Simulation summary

InGaZnO<sub>4</sub> (amorphous, low density, 5.24 g/cm³), Zn atom (with a share of the trapped electrons; neighbours O at 1.94 and 1.99 Å; nearest metal Ga at 2.46 Å; 3.83 Å from the defect) at interstitial H (charge -1; as a hydroxyl; nearest metals Zn at 2.7 Å, In at 2.7 Å, Ga at 3.0 Å, Ga at 3.1 Å and In at 3.2 Å) by LAK ΔSCF on r2SCAN geometries (remark: not checked against measurements; a learned potential made the glass; metals trap two of the electrons, and in HSE06 such forms are almost never as stable as charge +1; includes a lasting rearrangement of the glass; without the cell's charged background, about 0.2 eV higher per unit of positive charge) => ΔBE(Zn 2p) relative to the Zn mean in the defect-free film 0.61 eV
In-Ga-Zn oxide (amorphous, 3:1:2 metal atomic ratio), Zn atom (neighbours O at 1.91, 1.94, 1.98 and 2.08 Å; nearest metal Ga at 2.88 Å), pristine structure from quench run 6 by r2SCAN ΔSCF (remark: not checked against measurements; a learned potential made the glass) => ΔBE(Zn 2p) relative to the Zn mean in the defect-free film -0.29 eV
amorphous In-Ga-Zn oxide (In:Ga:Zn = 1:3:2), Zn atom (neighbours O at 1.87, 1.96, 2.05 and 2.08 Å; nearest metal Ga at 2.79 Å; 2.65 Å from the defect) at interstitial H (charge +1; as a hydroxyl; nearest metals Ga at 2.5 Å, Zn at 2.6 Å, Zn at 2.6 Å, Zn at 2.7 Å and Zn at 2.7 Å) by HSE06 ΔSCF on r2SCAN geometries (remark: not checked against measurements; a learned potential made the glass; without the cell's charged background, about 0.2 eV higher per unit of positive charge) => ΔBE(Zn 2p) relative to the Zn mean in the defect-free film 0.37 eV